DFT results

| formula | space group | theory | remark | bulk modulus K [GPa] |
|---|---|---|---|---|
| LaLu5Bi2O6 (lanthanum lutetium bismuth oxide) | Cm, No. 8 | MACE-MPA-0 (machine-learned potential) | doubtful: it relaxed to a cell whose proportions differ from the given one's by over 8% | 89 |
| HfZr3N (hafnium zirconium nitride) | Pm-3m, No. 221 | MACE-MPA-0 (machine-learned potential) | - | 133 |
| Ti3CN2 | Cm, No. 8 | PET-OMAD-S (machine-learned potential) | - | 241 |
| K2YBiS4 (potassium yttrium bismuth sulfide) | P2/m, No. 10 | DFT (PBEsol) | - | 44 |
| PbPtO4 (lead platinum oxide) | P2/m, No. 10 | DFT (PBEsol) | - | 143 |
| NaRuO3 | P21/m | MACE-MPA-0 (machine-learned potential) | - | 63 |
| Zr4Al7B | P-6m2 | DFT (PBEsol) | - | 115 |
| ScPdSi (scandium palladium silicide) | P-62m, No. 189 | DFT (PBEsol) | - | 145 |
| LaYO2 (lanthanum yttrium oxide) | R-3m, No. 166 | SevenNet-0+D3(BJ) (machine-learned potential) | - | 106 |
| CaAl2La | Fm-3m | hybrid DFT (HSE06) | - | 46 |
| Cd3SbCl3 | Pm, No. 6 | MACE-MPA-0 (machine-learned potential) | - | 15 |
| NaIrS2 (sodium iridium sulfide) | R3m, No. 160 | PET-OMat-S (machine-learned potential) | - | 72 |
| Y2ZrIn2 | Immm | DFT (PBEsol) | - | 69 |
| MoIr3 | Pm-3m | DFT (r2SCAN) | - | 362 |
| Li2CdGeS2Te2 | Fmm2, No. 42 | PET-MAD-S 1.6 (machine-learned potential) | - | 34 |
| Cd2HgSe2Te | Cm, No. 8 | PET-OMAD-S (machine-learned potential) | - | 46 |
| ScZrN (scandium zirconium nitride) | P-6m2, No. 187 | hybrid DFT (HSE06) | - | 129 |
| Ti3NbAl4 intermetallic | Pm, No. 6 | PET-OMAD-S (machine-learned potential) | - | 117 |
| Li5Zn4 intermetallic | P-3m1, No. 164 | DFT (PBEsol) | - | 41 |
| Cu2ZnSiO4 | C2/m, No. 12 | hybrid DFT (HSE06) | - | 163 |
| CdHgMg4S6 | P3m1 | PET-OMat-S (machine-learned potential) | - | 53 |
| ScIn6GaN8 (scandium indium gallium nitride) | P3m1, No. 156 | DFT (PBEsol) | - | 141 |
| La2SeSCl2 | Pmn2_1, No. 31 | hybrid DFT (HSE06) | - | 64 |
| Ag2Cu2Al5In3 intermetallic | Fmm2, No. 42 | hybrid DFT (HSE06) | - | 72 |
| Hg2Zn3S5 (mercury zinc sulfide) | R3m, No. 160 | DFT (PBEsol) | - | 69 |
| TaS (tantalum monosulfide) | P-6m2, No. 187 | DFT (PBEsol) | - | 216 |
| ScWN3 (scandium tungsten nitride) | P2_1/m, No. 11 | DFT (PBEsol) | - | 140 |
| AgAl intermetallic | Pmma, No. 51 | DFT (PBEsol) | - | 104 |
| NbVW intermetallic | P-3m1, No. 164 | HISS | doubtful: it relaxed to a cell whose proportions differ from the given one's by over 8% | 230 |
| TiSe2Cl2 | P-1, No. 2 | PET-OMAD-S+D3(BJ) (machine-learned potential) | - | 35 |
| hydrophilite (calcium chloride) | - | DFT (r2SCAN) | - | 25 |
| TiMo3 intermetallic | P4/mmm, No. 123 | DFT (PBEsol) | - | 238 |